DFT results

Crystal, Space group, System, Theory, Remark, Result
ScPt3Ga3, R-3, "(0001) surface, 11.7 Å film", LDA, -, "near-Fermi-level density of states (DOS, window half-width ≈ 0.2 eV) 0.290 states/eV per atom"
AlNi₃U₂, P6₃/mmc, "(101̄0) slab, thickness t = 4.5 Å", PBEsol, -, "near-Fermi-level density of states (DOS, window half-width ≈ 0.2 eV) 2.147 states/eV per atom; degree of spin polarisation around EF 37.39 %; largest single-site spin moment (m_max) 1.639 μ_B"
rhombohedral TiBaO₃, -, "Na_Ti, site fraction 1/7", r²SCAN, -, cell parameter a 5.739 Å; c-axis lattice parameter 7.043 Å; ⟨d⟩ from the doped site to its 3 NNs 2.251 Å; atomic volume change ΔΩ/Ω0 3.067 %
MoSi2-type AlAu₂, -, "Sn_Al, site fraction 1/16", HSE06, -, "near-Fermi-level density of states (DOS, window half-width ≈ 0.4 eV) 0.192 states/eV per atom"
Ti₈C₂N₃, C2/m, -, PBEsol, without LO-TO splitting, maximum zone-center phonon frequency (no LO-TO splitting) 692 cm⁻¹
Sr3PtGa3Ge2, P31m, "neutral Pt-on-Ga antisite, 27-atom cell, from the pure elements", r2SCAN+rVV10, -, E_form -0.19 eV
V4MoIr5, P4/mmm, -, SCAN+rVV10, -, "near-Fermi-level density of states (DOS, window half-width ≈ 0.2 eV) 0.941 states/eV per atom"
Ni₈Sb, I4/mmm, "(001) slab, thickness t = 3.6 Å", PBEsol, -, surface energy γ 2.15 J/m²
Sn4ZrGeS12, C2/m, -, rev-vdW-DF2, -, atomic volume 22.4 Å^3/atom
L10 HgPt, -, "(110) slab, thickness t = 16.8 Å", SG4, doubtful, "near-Fermi-level density of states (DOS, window half-width ≈ 0.2 eV) 0.347 states/eV per atom"
zircon-type VScO₄, I4₁/amd, -, HSE06+BSE, -, binding energy of the lowest Q = 0 exciton 0.527 eV; refractive index at 589 nm including excitonic effects 2.302
HfBe₂, P6/mmm, "Nb_Hf, site fraction 1/12", HSE06, -, substitution energy E_sub -0.12 eV